At the ωB97M-V//ωB97X-D3(BJ) level, the gas-phase dissociative ionization e⁻ + SiMe2(OSiMe3)2 → SiMe2(OSiMe3) + OSiMe3⁺ (rearranged) + 2 e⁻ (parent molecule: octamethyltrisiloxane) (remark: not checked against measurements) shows an E_th (thermochemical, 0 K) of 12.07 eV. According to r2SCAN+rVV10, a metal-ferroelectric-metal stack of (111)-oriented Pca2_1 Hf₀.₅Zr₀.₅O₂ and Pt(111) electrodes at zero bias (6 cation planes thick, ordered alloy, fcc Pt strained to fit the film, abrupt single-domain model, polarization counted from cubic fluorite, polarized from bottom to top, with one O vacancy in the outermost layer at the top interface, one per 45 Å², neutral cell, planes counted from the interface that the polarization points away from) (remark: not checked against measurements; an electrode reconstructed) has an average cation charge from Bader analysis in cation layer 1 of 2.62 e, an average cation charge from Bader analysis in cation layer 2 of 2.67 e, an average cation charge from Bader analysis in cation layer 3 of 2.67 e, an average cation charge from Bader analysis in cation layer 4 of 2.67 e, an average cation charge from Bader analysis in cation layer 5 of 2.67 e and an average cation charge from Bader analysis in cation layer 6 of 2.53 e.